Calculated properties

| compound | symmetry | system | functional | S vibrational energy ħω (lowest of three modes, frozen host lattice) [meV] | S vibrational energy ħω (middle of three modes, frozen host lattice) [meV] | energy of the highest of the three local vibrational modes of S in a frozen host lattice [meV] |
|---|---|---|---|---|---|---|
| WN | Pm-3m, no. 221 | S interstitial, lowest-energy site, S kicks out N and occupies its site, S coordinated by 4 W and 8 N, host N displaced off-lattice | r²SCAN | 19 | 63 | 70 |